Task: estimate the PBE0-D3(BJ)//ωB97X-D3(BJ) result for the gas-phase dissociative ionization e⁻ + C2F5CH=CH2 → CF3CF2CHCH + H⁺ + 2 e⁻ (parent molecule: 3,3,4,4,4-pentafluoro-1-butene).
Answer: thermochemical threshold energy at 0 K 18.28 eV